Ge2SiZr [P3m1] was studied in LDA, where its near-Fermi-level density of states (DOS, window half-width ≈ 0.2 eV) equals 0.559 states/eV per atom.
L10 PtZn ((001) in-plane biaxial strain of -1.2%) was studied in PW91, where its near-Fermi-level density of states (DOS, window half-width ≈ 0.2 eV) equals 0.239 states/eV per atom and its average band velocity magnitude at E_F equals 11.04 10⁵ m/s.
SnSiGe2 [P3m1] (+3% uniaxial strain along [11-20]) was studied in WC, where its near-Fermi-level density of states (DOS, window half-width ≈ 0.2 eV) equals 0.074 states/eV per atom.
marcasite-type nickel diantimonide ((010) in-plane biaxial strain of +0.8%) was studied in r2SCAN, where its near-Fermi-level density of states (DOS, window half-width ≈ 0.2 eV) equals 0.387 states/eV per atom, its strain energy equals 1.755 meV/atom and its mean in-plane normal stress in the tension-positive convention equals 1.581 GPa.
Within vdW-DF-C09, ClGaInSb [P3m1] (1 GPa) is found to have a near-Fermi-level density of states (DOS, window half-width ≈ 0.2 eV) of 0.328 states/eV per atom.
MoN4TaW2 [P-3m1] ((0001) in-plane biaxial strain of -2.4%) was studied in r2SCAN, where its near-Fermi-level density of states (DOS, window half-width ≈ 0.2 eV) equals 0.389 states/eV per atom and its mean in-plane normal stress in the tension-positive convention equals -19.70 GPa.
In2NSb [P-4m2] was studied in PBE+D3(BJ) (remark: doubtful), where its near-Fermi-level density of states (DOS, window half-width ≈ 0.2 eV) equals 0.422 states/eV per atom and its average band velocity magnitude at E_F equals 5.319 10⁵ m/s.
AuSn4 [Ccce] (cell parameters taken from PdSn4) was studied in r2SCAN, where its near-Fermi-level density of states (DOS, window half-width ≈ 0.2 eV) equals 0.386 states/eV per atom.
hexagonal GST124 [R-3m] was studied in LAK, where its near-Fermi-level density of states (DOS, window half-width ≈ 0.2 eV) equals 0.296 states/eV per atom.
P2Te [P4/nmm] was studied in SCAN, where its near-Fermi-level density of states (DOS, window half-width ≈ 0.2 eV) equals 0.341 states/eV per atom.
NiSi2 [Fm-3m] was studied in r2SCAN, where its near-Fermi-level density of states (DOS, window half-width ≈ 0.2 eV) equals 0.277 states/eV per atom and its average band velocity magnitude at E_F equals 6.838 10⁵ m/s.
Ta3W2 [Fmmm] (cell parameters taken from W2Mo3) was studied in rVV10, where its near-Fermi-level density of states (DOS, window half-width ≈ 0.2 eV) equals 0.743 states/eV per atom.
Zr3Ag3Hg2 [Pmm2] was studied in r2SCAN, where its near-Fermi-level density of states (DOS, window half-width ≈ 0.2 eV) equals 0.549 states/eV per atom.
Within PBEsol, PbC3 [P-4m2] is found to have a near-Fermi-level density of states (DOS, window half-width ≈ 0.2 eV) of 0.367 states/eV per atom and an average band velocity magnitude at E_F of 6.649 10⁵ m/s.
Within r2SCAN, B2 YZn is found to have a near-Fermi-level density of states (DOS, window half-width ≈ 0.2 eV) of 0.914 states/eV per atom and an average band velocity magnitude at E_F of 3.794 10⁵ m/s.
Within r²SCAN+D4, Al4Sr [I4/mmm] ((110) in-plane biaxial strain of +3%) is found to have a near-Fermi-level density of states (DOS, window half-width ≈ 0.2 eV) of 0.267 states/eV per atom.
Within PBEsol, BCRu2 [R-3m] is found to have a near-Fermi-level density of states (DOS, window half-width ≈ 0.2 eV) of 0.486 states/eV per atom and an average band velocity magnitude at E_F of 4.441 10⁵ m/s.
Within PBEsol, Ba2FeO6V [Pmm2] is found to have a near-Fermi-level density of states (DOS, window half-width ≈ 0.2 eV) of 0.268 states/eV per atom, a spin polarisation near the Fermi level of -39.76 % and a maximum spin magnetic moment on a single atom of 2.911 Bohr magnetons.
Within PBEsol, Cu2CoMnO4 [I-4m2] (-0.5% biaxial strain in the (001) plane) is found to have a near-Fermi-level density of states (DOS, window half-width ≈ 0.2 eV) of 0.416 states/eV per atom, a spin polarisation near the Fermi level of 39.81 %, a maximum spin magnetic moment on a single atom of 3.569 Bohr magnetons, a strain energy of 0.470 meV/atom and a mean in-plane normal stress in the tension-positive convention of -1.527 GPa.
Within PBE, delta-hafnium nitride is found to have a near-Fermi-level density of states (DOS, window half-width ≈ 0.2 eV) of 0.310 states/eV per atom, an average band velocity magnitude at E_F of 10.81 10⁵ m/s, a G_VRH of 157.5 GPa, a VRH-averaged elastic modulus E of 395.3 GPa, a C11 of 585.3 GPa and a C12 of 110.2 GPa. In experiments on it, the shear modulus is 202 GPa (cubic), the Young's modulus is 420 GPa (ceramic, 298 K, stoichiometric, porosity unknown), the C11 is 679 GPa (rock salt) and the C12 is 119 GPa (rock salt).
Within LDA, rhombohedral Sb [R-3m] (+2.4% biaxial strain in the (0001) plane, other dimensions held) (remark: doubtful: the k-mesh, or the interpolation on it, may be too coarse) is found to have a near-Fermi-level density of states (DOS, window half-width ≈ 0.2 eV) of 0.067 states/eV per atom.
CPbSnTi [Pmm2] was studied in LDA (remark: doubtful: the average over energy may be far from the value at the Fermi level itself, and can even change the other way), where its near-Fermi-level density of states (DOS, window half-width ≈ 0.2 eV) equals 0.589 states/eV per atom.
NbSe5Ta [I4mm] was studied in PBE, where its near-Fermi-level density of states (DOS, window half-width ≈ 0.2 eV) equals 0.537 states/eV per atom.
CuGaP2Rb [P-4m2] was studied in PBEsol (remark: doubtful), where its near-Fermi-level density of states (DOS, window half-width ≈ 0.2 eV) equals 0.212 states/eV per atom.
Heusler AlMnPt2 [Fm-3m] (cell parameters taken from MnAu2Al) was studied in r2SCAN, where its near-Fermi-level density of states (DOS, window half-width ≈ 0.2 eV) equals 0.433 states/eV per atom, its average band velocity magnitude at E_F equals 8.059 10⁵ m/s, its spin polarisation near the Fermi level equals -15.51 % and its maximum spin magnetic moment on a single atom equals 4.123 Bohr magnetons.
Within PBEsol, IrPt [Cmmm] is found to have a near-Fermi-level density of states (DOS, window half-width ≈ 0.2 eV) of 1.198 states/eV per atom and an average band velocity magnitude at E_F of 5.484 10⁵ m/s.
Lu [P63/mmc] was studied in RPBE, where its near-Fermi-level density of states (DOS, window half-width ≈ 0.2 eV) equals 1.833 states/eV per atom and its average band velocity magnitude at E_F equals 2.725 10⁵ m/s.
Ba2MnCoO6 [P4/mmm] was studied in PBE+U, where its near-Fermi-level density of states (DOS, window half-width ≈ 0.2 eV) equals 0.621 states/eV per atom, its spin polarisation near the Fermi level equals -44.38 % and its maximum spin magnetic moment on a single atom equals 3.139 Bohr magnetons.
Ga6WZr [C2/m] ((010) in-plane biaxial strain of +2%) was studied in PBE, where its near-Fermi-level density of states (DOS, window half-width ≈ 0.2 eV) equals 0.333 states/eV per atom, its strain energy equals 7.933 meV/atom and its mean in-plane normal stress in the tension-positive convention equals 3.786 GPa.
gallium antimonide [Fm-3m] was studied in PBE+D3(BJ), where its near-Fermi-level density of states (DOS, window half-width ≈ 0.2 eV) equals 0.556 states/eV per atom and its average band velocity magnitude at E_F equals 11.84 10⁵ m/s.
Within r2SCAN, CoCuHf2 [P4/mmm] (cell parameters taken from Ti2CoCu) is found to have a near-Fermi-level density of states (DOS, window half-width ≈ 0.2 eV) of 0.638 states/eV per atom, an average band velocity magnitude at E_F of 4.605 10⁵ m/s, a spin polarisation near the Fermi level of 14.47 % and a maximum spin magnetic moment on a single atom of 1.026 Bohr magnetons.
Within LDA, Ba2TiNbO6 [P4/mmm] (on the lattice of Pb2TiNbO6) is found to have a near-Fermi-level density of states (DOS, window half-width ≈ 0.2 eV) of 0.181 states/eV per atom.